Computed values

| Compound | System | Theory | Remark | Vacuum level at the polarization's positive face minus that at its negative face [eV] |
|---|---|---|---|---|
| a free-standing (001) film of 12 cation layers cut from polar orthorhombic (Pca21) HfO2 | polar axis c, with 2 H2O taken up on each face and 1 × (H⁺ taken off on the positive face and H⁺ added on the negative face) per 26 Å² cell | r2SCAN on r2SCAN+rVV10 geometries | not checked against measurements; sensitive to the arrangement of H | 1.29 |
| slab model of the orthorhombic Pca21 Hf0.5Zr0.5O2 (101) surface (free-standing, 12 cation layers) | P ∥ c, alternating Hf/Zr planes, 3 H2O(ads) per face and 1 H⁺ moved (P+ face → P− face) per 37 Å² | PBEsol on r2SCAN+rVV10 geometries | not checked against measurements; some molecules are loosely bound and turn easily; sensitive to the arrangement of H | -0.23 |
| slab model of the orthorhombic Pca21 ZrO2 (111) surface (free-standing, 5 cation layers) | polar direction c, strained -1.5% along both in-plane directions, compensating ions added per 44 Å² cell: 1 OH⁻ on the positive side, 1 H⁺ on the negative side | PBEsol on r2SCAN+rVV10 geometries | not checked against measurements; sensitive to the arrangement of H | 0.21 |
| a free-standing (0001) film of 4 cation layers cut from wurtzite (P63mc) GaN | 2×2 cell, with 3 × (F⁻ added on the positive face and H⁺ added on the negative face) per 35 Å² cell | PBEsol on r2SCAN+rVV10 geometries | not checked against measurements; sensitive to the arrangement of H | 3.23 |